crystal & symmetry & functional & mean interband ε2 from 800 to 2500 nm \\
\hline
tetragonal Cu1 Ga5 Ti4 & P4/m, No. 83 & r²SCAN & 36 \\